Computed values

Formula  Space group  Case  Functional  Remark  Maximum zone-center phonon frequency (no LO-TO splitting) [cm^-1]
InWO2  R-3m, rhombohedral  -  PET-OMAD-S (machine-learned potential)  without LO-TO splitting  573
HgZnS2  R3m  +1% biaxial strain in the (0001) plane  Stillinger-Weber (force field)  without LO-TO splitting  446